DFT results

At the r2SCAN+rVV10 level, MoW4C4 (I4/m) shows a V/N of 11.0 A^3/atom. At the DFT (LDA) level, Al3InN3Sb (Pm) shows a V/N of 15.7 A^3/atom. According to HSE06+D3(BJ), ZrSn2S2Se4 (C2/m) has a V/N of 23.6 A^3/atom. According to r2SCAN+rVV10, Pd2SiGeS6 (Cm) has a V/N of 21.1 A^3/atom. According to DFT-PBEsol, GaInCdSe2Te2 (C2) has a V/N of 30.2 A^3/atom. According to r2SCAN+D3(BJ), ScYNaKS4 (P2/m) has a V/N of 22.9 A^3/atom. At the DFT-PBEsol level, In3Zn3Co3Zr2Hf (Imm2) ((001)-plane biaxial strain: +0.5%) shows a V/N of 15.8 A^3/atom. According to SevenNet-l3i5+D3(BJ) (machine-learned potential), InBN2 (P-4m2) has a V/N of 10.1 A^3/atom.